{"compound": "Ni2GaSi", "space_group": "P63/mmc", "method": "vdW-DF2", "density of states within about 0.2 eV of the Fermi level [states/eV per atom]": 0.354}